First-principles data

## lanthanum cobalt nickel nitride (La$_2$CoNiN) [#123]
r2SCAN results
lattice constant a: 5.187 angstrom
c: 3.528 angstrom

## potassium gold arsenide (K$_3$Au$_3$As$_2$) [#166]
r2SCAN results
lattice constant a: 6.141 angstrom
c: 20.32 angstrom

## PdRb$_2$F$_2$Cl$_2$ [#25], Cs-on-Rb substitution (site 2 of 2), substituted fraction x = 1/8
DD-r²SCANH results
calculated ε(lowest unoccupied) − ε(highest occupied): 6.058 eV

## CaScZnGa intermetallic [#216], (110) surface, slab thickness = 4.9 Å
r2SCAN results
mean nearest-neighbour (NN) spacing: 2.785 angstrom
separation of the film's two opposite outermost atomic planes: 3.646 angstrom
minimum nearest-neighbour distance: 2.600 angstrom

## SnNiRhLaSb [#129], (100) surface, slab thickness = 8.8 Å
HSE06 results
remark: doubtful: it includes the strain energy of another functional's geometry
surface formation energy: 1.09 J/m^2

## Zr$_4$PtCu intermetallic [#123]
EAM (force field) results
remark: without LO-TO splitting
highest-frequency Γ mode without LO–TO splitting: 204 cm-1

## CrCo4 [I4/m]
PBEsol results
remark: doubtful
net magnetic moment μ: 0.69 Bohr magnetons per atom

## Pt$_5$Al$_3$ intermetallic [#55], Tl-on-Al substitution (next to 2 Al and 10 Pt), substituted fraction x = 1/12
r²SCAN+rVV10 results
density of states within about 0.4 eV of the Fermi energy: 0.273 states/eV per atom

## Pb2ZnSnSe2Te2 [P-1]
HSE06 results
calculated bandgap: 0.00 eV

## FeSi-type RuSi [P213], V substituting for Ru, 1 in 16
r²SCAN+rVV10 results
M$_{tot}$ per cell: 2.997 Bohr magnetons
largest single-site spin moment (m$_{max}$): 1.743 Bohr magnetons

## MgZr6Bi2 [P-62m], (10-10) surface, 13.5 Å film
r2SCAN results
density of states within about 0.2 eV of the Fermi energy: 0.931 states/eV per atom

## Nb2CrRu3 [R-3m]
PBEsol+DMFT results
calculated bandgap: 0.00 eV